compound	space group	theory	result
CsPbCrF6	Imma, No. 74	r2SCAN+U	distance to the next valence band of its spin 0.00 eV
Ac2MgMnS5	Cmc21, No. 36	r2SCAN	distance to the next valence band of its spin 0.00 eV
Na3Eu(PO4)2	C2/m, No. 12	r2SCAN	distance to the next valence band of its spin 0.01 eV
Fe8O9	P-1, No. 2	r2SCAN+U	distance to the next valence band of its spin 0.00 eV
Ni3OF5	Amm2	r2SCAN+U	distance to the next valence band of its spin 0.15 eV
MnMoF6	P-1, No. 2	r2SCAN+U	distance to the next valence band of its spin 0.11 eV
C12H12Cu2N2O10	P-1	r2SCAN+rVV10	distance to the next valence band of its spin 0.39 eV
NpO2(IO3)	Pna21, No. 33	r2SCAN	distance to the next valence band of its spin 0.00 eV; distance to the valence top of the other spin 1.48 eV